Simulation summary

CaPtSn (space group Pnma, No. 62), r²SCAN geometry, b < a < c setting; LAK + Boltzmann transport with a constant mean free path (remark: the same calculation in r2SCAN missed its lab check; the mean Hall coefficient's sign depends on the scattering that is assumed); ordinary Hall coefficient R0 at 295 K in a weak field parallel to a (negative for electron-like carriers) 2.47 ×10⁻¹⁰ m³/C; ordinary Hall coefficient for B ∥ b and ωcτ ≪ 1 at 295 K (RH < 0 for electrons) -2.56 ×10⁻¹⁰ m³/C; RH (ordinary, B → 0, B ∥ c, T = 295 K, negative if electron-like) -4.15 ×10⁻¹⁰ m³/C; ordinary ⟨RH⟩ (295 K, B → 0, orientation average) -1.41 ×10⁻¹⁰ m³/C
LaGaBi2 (space group P6/mmm), r2SCAN structure; PBEsol + Boltzmann transport with a constant mean free path (remark: the same calculation in r2SCAN missed its lab check; without dispersion, so weakly bound layers or chains may lie too far apart; a component's sign depends on the scattering that is assumed; so anisotropic that a polycrystal's value can lie far from the mean); ordinary Hall coefficient R0 at 295 K in a weak field parallel to a (negative for electron-like carriers) -2.34 ×10⁻¹⁰ m³/C; RH (ordinary, B → 0, B ∥ c, T = 295 K, negative if electron-like) 21.3 ×10⁻¹⁰ m³/C; ordinary ⟨RH⟩ (295 K, B → 0, orientation average) 5.53 ×10⁻¹⁰ m³/C
LaIrIn2 (space group Cmcm, No. 63), structure optimized with r2SCAN, axes chosen so that b > c > a; HSE06 + Boltzmann transport with a constant relaxation time (remark: the same calculation in r2SCAN missed its lab check on Hall coefficients for a constant mean free path; the mean Hall coefficient's sign depends on the scattering that is assumed); ordinary Hall coefficient R0 at 295 K in a weak field parallel to a (negative for electron-like carriers) -2.42 ×10⁻¹⁰ m³/C; ordinary Hall coefficient for B ∥ b and ωcτ ≪ 1 at 295 K (RH < 0 for electrons) 4.05 ×10⁻¹⁰ m³/C; RH (ordinary, B → 0, B ∥ c, T = 295 K, negative if electron-like) 0.602 ×10⁻¹⁰ m³/C; ordinary ⟨RH⟩ (295 K, B → 0, orientation average) 0.744 ×10⁻¹⁰ m³/C
L21 Ni2ZnGe; RPBE + Boltzmann transport with electron-phonon scattering (remark: the same calculation in r2SCAN missed its lab check on Hall coefficients for a constant mean free path); normal Hall coefficient at 295 K (low field, negative for n-type conduction) 0.391 ×10⁻¹⁰ m³/C; phonon-limited Hall mobility μH at 295 K 1.3 cm²/(V s)